Simulation summary

With r2SCAN+D3(BJ), we obtain for the neutral point defect v_{W} (site 4 of 5) in W5Mo2C7 (Cm) (42-atom supercell, elemental reference states) (remark: doubtful: it includes the strain energy of another functional's geometry) an E_form of 6.17 eV.
Calculations on the neutral point defect Hg_{Se} in CdHgSeTe (P3m1) (36-atom supercell, elemental reference states) with PBEsol yield an E_form of 2.54 eV.
With PET-OMat-S+D3(BJ) (machine-learned potential), we obtain for the neutral point defect v_{S} (site 1 of 7) in W4S7Se (P3m1) (48-atom supercell, elemental reference states) an E_form of 3.60 eV.
Calculations on the neutral point defect v_{B} (site 1 of 2) in MgHfB4 (Pmmm) (24-atom supercell, elemental reference states) with PW91 (remark: doubtful: it includes the strain energy of another functional's geometry) yield an E_form of 2.71 eV.
With SevenNet-l3i5 (machine-learned potential), we obtain for the neutral point defect Ge_{Si} in Ge2SiN4 (Cc) (28-atom supercell, elemental reference states) an E_form of 2.25 eV.
With r2SCAN, we obtain for the neutral point defect Y_{Al} in YAl2 (Fd-3m) (24-atom supercell, Al-rich conditions) an E_form of 3.88 eV.
Calculations on the neutral point defect Al_{Ga} in GaAlP2 (R3m) (28-atom supercell, elemental reference states) with BLYP (remark: doubtful: it includes the strain energy of another functional's geometry) yield an E_form of -0.90 eV.
With r2SCAN+rVV10, we obtain for a neutral Ga vacancy (4-fold site) in InGaO3 (Cm) (30-atom cell, from the pure elements) (remark: doubtful: it includes the strain energy of another functional's geometry) an E_form of 9.30 eV.
Calculations on the neutral point defect v_{Y} (site 2 of 2) in Y2Sc3AlN6 (P3m1) (36-atom supercell, elemental reference states) with RPBE (remark: doubtful: it includes the strain energy of another functional's geometry) yield an E_form of 7.47 eV.
With WC, we obtain for the neutral point defect v_{Zn} (4-fold site) in CaZn2AsSb (P3m1) (30-atom supercell, elemental reference states) (remark: doubtful: it includes the strain energy of another functional's geometry) an E_form of 0.70 eV.
With SevenNet-0 (machine-learned potential), we obtain for the neutral point defect v_{Mg} in MgSn2SSe2 (P-3m1) (24-atom supercell, elemental reference states) an E_form of 2.08 eV.
With PBE, we obtain for a neutral Ga interstitial in Ga2S2Se (Cc) (30-atom cell, from the pure elements) (remark: doubtful: it includes the strain energy of another functional's geometry) an E_form of 2.18 eV.
With SevenNet-l3i5 (machine-learned potential), we obtain for the neutral point defect H_{i} in NiAs-type NiBi (P63/mmc) (32-atom supercell, Ni-rich conditions) an E_form of 0.28 eV.
Calculations on the neutral point defect v_{Ni} (site 6 of 8) in Ni8GeSi3 (Pm) (24-atom supercell, elemental reference states) with PBE (remark: doubtful: it includes the strain energy of another functional's geometry) yield an E_form of 0.60 eV.
With PBE, we obtain for a neutral Cd vacancy in CdO (Fm-3m) (32-atom cell, O-rich) an E_form of 1.66 eV.
Calculations on the neutral point defect v_{C} in C (I41/amd) (biaxially strained by -1% in the (001) plane, supercell of 32 atoms, pure-element chemical potentials) with LDA (remark: doubtful: it includes the strain energy of another functional's geometry) yield an E_form of 6.85 eV. When C (graphite, P63/mmc) is measured, the vacancy formation energy is 7 eV (experimental estimate).
With optB88-vdW, we obtain for a neutral S vacancy (next to 3 Mo) in TiMoS4 (P-6m2) (24-atom cell, from the pure elements) (remark: doubtful: it includes the strain energy of another functional's geometry) an E_form of 3.52 eV.
With PBEsol, we obtain for the neutral point defect v_{Si} in WSiC2 (P63mc) (32-atom supercell, elemental reference states) an E_form of 4.17 eV.
With MACE-MPA-0 (machine-learned potential), we obtain for the neutral point defect Zr_{Ni} (next to 1 Hf, 4 Sn and 3 Zr) in HfZrNi2Sn2 (R3m) (24-atom supercell, elemental reference states) an E_form of 5.10 eV.
With r2SCAN+D3(BJ)-ATM, we obtain for the neutral point defect v_{O} (next to 2 Sc and 1 Ta) in wolframite-type ScTaO4 (24-atom supercell, elemental reference states) (remark: doubtful: it includes the strain energy of another functional's geometry) an E_form of 7.20 eV.
Calculations on a neutral C vacancy (next to 6 Ta) in Ta2NbC3 (P-3m1) (24-atom cell, from the pure elements) with PBEsol yield an E_form of 0.69 eV.
With PBE, we obtain for the neutral point defect Mg_{Zn} (site 4 of 4) in MgCdZn4O6 (P3m1) (36-atom supercell, elemental reference states) (remark: doubtful: it includes the strain energy of another functional's geometry) an E_form of -2.42 eV.
Calculations on a neutral W vacancy in WMoP2Cl2 (P3m1) (24-atom cell, from the pure elements) with LDA (remark: doubtful: it includes the strain energy of another functional's geometry) yield an E_form of 2.35 eV.
With optB88-vdW, we obtain for the neutral point defect v_{In} (site 3 of 3) in In3AlO6 (R3) (40-atom supercell, elemental reference states) (remark: doubtful: it includes the strain energy of another functional's geometry) an E_form of 7.76 eV.
Calculations on the neutral point defect Va_{N} in ScV2N2Br (P-6m2) (24-atom supercell, elemental reference states) with PBE (remark: doubtful: it includes the strain energy of another functional's geometry) yield an E_form of 3.43 eV.
With r2SCAN, we obtain for the neutral point defect Ga_{Al} (site 2 of 5) in GaAl5As6 (Cm) (36-atom supercell, elemental reference states) (remark: doubtful) an E_form of 0.38 eV.
Calculations on the neutral point defect Au_{In} in Au2InGa2 (P63/mmc) (30-atom supercell, elemental reference states) with SevenNet-l3i5 (machine-learned potential) yield an E_form of 0.56 eV.
With PBE, we obtain for the neutral point defect Pb_{Te} (next to 5 Pb and 1 Sn) in SnPbTe2 (P4/nmm) (32-atom supercell, elemental reference states) (remark: doubtful: it includes the strain energy of another functional's geometry) an E_form of 2.01 eV.
Calculations on the neutral point defect Zr_{Ti} in ZrTiN2 (R-3m) (32-atom supercell, elemental reference states) with PBE yield an E_form of 0.01 eV.
With PBEsol+D3(BJ), we obtain for a neutral O interstitial in Cu2O (Pn-3m) (24-atom cell, O-rich) (remark: doubtful: it includes the strain energy of another functional's geometry) an E_form of -0.34 eV.
With PBEsol, we obtain for the neutral point defect C_{i} in Nb6CN2 (P-3m1) (36-atom supercell, elemental reference states) an E_form of -0.55 eV.
With PBE, we obtain for the neutral point defect v_{O} (next to 2 Hf) in HfZrO4 (P-4m2) (24-atom supercell, elemental reference states) (remark: doubtful: it includes the strain energy of another functional's geometry) an E_form of 5.96 eV.